First-principles data

crystal, space group, lab value, theory, result
monoclinic Ca3N2, #12, "Ca3N2 (α, anti-bixbyite, Ia-3): band gap = 1.55 eV", hybrid DFT (HSE06), calculated smallest direct gap 2.48 eV
ThGeO4, I41/amd, "linear thermal expansion coefficient = 2.3 10⁻⁶/K (β, zircon, along a, 293 to 1293 K)", "r2SCAN, fully quasi-harmonic", r2SCAN full-QHA average linear CTE at 300 K 2.5 ×10⁻⁶ K⁻¹